rutile SnO2 [P42/mnm], Tc on Sn's site, charge +2, spin 1/2, about D2h symmetry, nucleus: Sn with 6 O at 2.04 to 2.17 Å, 3.76 Å from the atom with the most spin, mean of 4 alike
functional: HSE
remark: the isotropic part lacks core polarization
a_iso(¹¹⁹Sn): -56.0 MHz
¹¹⁹Sn dipolar hyperfine coupling T (A∥ = a_iso + 2T): -4.47 MHz